Calculated properties

An O atom (bonded to 1 In and 3 Zn at 1.97 to 2.44 Å) in amorphous indium-zinc oxide (1:2 In:Zn) (defect-free, quenched sample 3) was studied in DFT (r2SCAN) (remark: such values missed their lab check; a learned potential made the glass), where its ¹⁷O C_Q equals 2.68 MHz and its asymmetry ηQ of the quadrupole coupling tensor equals 0.49. The band of the rock of CH2 bonded to C and N (mixed with the rock of CH3 bonded to C; 2 modes per cell) at the reacting site after the step O-H* + O-Hf(NEtMe)3* → (O)2Hf(NEtMe)2* + HNEtMe (earlier: Hf(NEtMe)4 binds at O-H and loses NEtMe as HNEtMe) on amorphous SiO2 with 4.1 OH per nm² (1.5 nm² cell) was studied in DFT (PBEsol) (remark: not checked against measurements; one small patch, and a learned potential made the glass; the product may have lower forms), where its IR intensity per cell with the field normal to the surface equals 0.7 km/mol.